{"compound": "3C-SiC", "space_group": "F-43m", "system": "P on C's site, charge +1", "method": "HSE06", "P self-force constant (same in all directions) [eV/Å²]": 26.8}
{"compound": "c-BN", "system": "substitutional P impurity at the N site (PN), uncharged", "method": "r²SCAN", "P self-force constant (same in all directions) [eV/Å²]": 50.2}
{"compound": "β-Si3N4", "system": "substitutional P impurity at the N site (PN), charge-neutral, N site (Wyckoff 6h), off-center P in the optimized geometry", "method": "HSE06", "remark": "its small supercell probably lowers the symmetry", "smallest eigenvalue of the on-site force-constant matrix of P [eV/Å²]": 8.8, "P self-force constant in the principal direction of intermediate stiffness [eV/Å²]": 26.5, "maximum principal value of the onsite force-constant tensor Φ_ii of the phosphorus atom [eV/Å²]": 37.2}
{"compound": "zinc-blende GaSb", "space_group": "F-43m", "system": "P on Sb's site, neutral", "method": "HSE06", "P self-force constant (same in all directions) [eV/Å²]": 10.2}
{"compound": "zinc blende Ge0.5Si0.5", "system": "substitutional P impurity at the Ge site (PGe), ordered host, defect in charge state +1", "method": "PBEsol", "P self-force constant (same in all directions) [eV/Å²]": 11.3}
{"compound": "cubic BAs", "system": "substitutional P impurity at the As site (PAs), uncharged", "method": "r²SCAN", "P self-force constant (same in all directions) [eV/Å²]": 20.9}
{"compound": "rutile SnO2", "system": "substitutional P impurity at the O site (PO), +5 charge state, P relaxes to an interstitial-like position next to the vacated site", "method": "r²SCAN", "remark": "its structure depends on the supercell's size", "smallest eigenvalue of the on-site force-constant matrix of P [eV/Å²]": 23.9, "P self-force constant in the principal direction of intermediate stiffness [eV/Å²]": 33.2, "maximum principal value of the onsite force-constant tensor Φ_ii of the phosphorus atom [eV/Å²]": 36.4}
{"compound": "cubic GaAs", "system": "substitutional P impurity at the Ga site (PGa), q = +2", "method": "HSE06", "P self-force constant (same in all directions) [eV/Å²]": 12.0}
{"compound": "α-Al2O3", "space_group": "R-3c, #167", "system": "substitutional P impurity at the O site (PO), q = -1", "method": "r²SCAN", "smallest eigenvalue of the on-site force-constant matrix of P [eV/Å²]": 13.8, "P self-force constant in the principal direction of intermediate stiffness [eV/Å²]": 34.4, "maximum principal value of the onsite force-constant tensor Φ_ii of the phosphorus atom [eV/Å²]": 47.2}
{"compound": "zinc blende InAs", "space_group": "F-43m, #216", "system": "substitutional P impurity at the In site (PIn), q = +2", "method": "HSE06", "P self-force constant (same in all directions) [eV/Å²]": 10.8}
{"compound": "beta-Ga2O3", "space_group": "C2/m, #12", "system": "substitutional P impurity at the O site (PO), 3-fold O site with 2 tetrahedral Ga neighbors, q = +1, P off-center after relaxation", "method": "PBEsol", "smallest eigenvalue of the on-site force-constant matrix of P [eV/Å²]": 21.0, "P self-force constant in the principal direction of intermediate stiffness [eV/Å²]": 22.4, "maximum principal value of the onsite force-constant tensor Φ_ii of the phosphorus atom [eV/Å²]": 24.6}
{"compound": "monoclinic HfO2", "space_group": "P21/c", "system": "P on Hf's site, charge -1, P relaxed off the site", "method": "PBEsol", "smallest eigenvalue of the on-site force-constant matrix of P [eV/Å²]": 20.6, "P self-force constant in the principal direction of intermediate stiffness [eV/Å²]": 25.1, "maximum principal value of the onsite force-constant tensor Φ_ii of the phosphorus atom [eV/Å²]": 27.8}
{"compound": "zinc blende GaP", "space_group": "F-43m, #216", "method": "PBEsol", "P self-force constant (same in all directions) [eV/Å²]": 12.5}
{"compound": "bixbyite In2O3", "system": "substitutional P impurity at the In site (PIn), In(C2) site, q = +2", "method": "PBEsol", "smallest eigenvalue of the on-site force-constant matrix of P [eV/Å²]": 40.7, "P self-force constant in the principal direction of intermediate stiffness [eV/Å²]": 44.4, "maximum principal value of the onsite force-constant tensor Φ_ii of the phosphorus atom [eV/Å²]": 56.2}
{"compound": "AlSb", "space_group": "F-43m, #216", "system": "substitutional P impurity at the Sb site (PSb), uncharged", "method": "HSE06", "P self-force constant (same in all directions) [eV/Å²]": 9.8}
{"compound": "wurtzite InN", "system": "substitutional P impurity at the In site (PIn), q = +2", "method": "HSE06", "smallest eigenvalue of the on-site force-constant matrix of P [eV/Å²]": 31.5, "P self-force constant in the principal direction of intermediate stiffness [eV/Å²]": 31.7, "maximum principal value of the onsite force-constant tensor Φ_ii of the phosphorus atom [eV/Å²]": 31.7}